Computed values

crystal  space group  system  theory  remark  result  experiment
AsN2U2  No. 164  neutral missing As atom (V_As), simulation box of 30 atoms  PBEsol  -  N(E) within ~0.4 eV of EF 1.762 states/eV per atom; spin polarization ratio near the Fermi energy 65.30 %; net spin magnetic moment per cell 20.12 Bohr magnetons; maximum local spin moment 1.272 Bohr magnetons  -
HfIr2Sc  No. 123  (110) slab, slab thickness = 11.0 Å  HSE06  -  WF 4.34 eV  -
AsTeU  No. 129  -  HSE12s  -  calculated E_gap 0.00 eV  AsTeU (UGeTe type, I4/mmm): band gap 0 eV (metallic, no gap)
MoSSe3W  No. 26  atomically thin sheet, 1L nanosheet  HSE06+BSE  -  binding energy of the lowest zero-momentum exciton 0.505 eV; excitation energy of the lowest-lying bright excitonic state 1.666 eV  -
AsIn5P2Sb2  No. 8  neutral H at an interstitial site (H_i), simulation box of 30 atoms  r2SCAN  -  displacement d_max of the most displaced host atom 0.528 Å  -
BaGeNi2  No. 194  -  r2SCAN-L  -  calculated E_gap 0.00 eV  -
CTi4  No. 166  (10-11) slab, slab thickness = 5.1 Å  PET-OMat-S (machine-learned potential)  -  surface energy per unit area 1.78 J m-2  -
AuErSn  No. 186  -  HSE06  -  net magnetization 1.00 μ_B/atom  -
Au4CaPt2  No. 139  -  MACE-MPA-0 (machine-learned potential)  -  E_form -0.37 eV/atom  -
Ti4CoPd  P4/mmm  neutral Co vacancy, 24-atom cell, from the pure elements  PET-OMat-S (machine-learned potential)  -  formation energy E_f 1.67 eV  -
AlAsC2Mn4  No. 187  -  PBEsol  -  polycrystalline transverse sound velocity 3.862 km s⁻¹; Debye temperature (elastic) 581.7 K  -
Ag3CuO12V4  No. 71  -  PET-MAD-S 1.6 (machine-learned potential)  -  bulk modulus B0 222 GPa  -
Sc2RuZn2  I4/mmm  (101) surface, 6.3 Å film  PBEsol  -  WF 3.31 eV  -
CdZn5S6  Cm  neutral Zn vacancy (site 4 of 5), 24-atom cell, from the pure elements  PBEsol  doubtful  formation energy E_f 4.10 eV  -
LaSn  No. 63  (001) slab, slab thickness = 6.6 Å  r2SCAN  -  avg. NN distance rNN 3.131 Å; film thickness measured between the outermost atomic centers 4.600 Å; smallest interatomic separation 2.930 Å  -
CoCu2Al4  R-3m  neutral O interstitial, 28-atom cell, from the pure elements  PBEsol  -  formation energy E_f -2.93 eV  -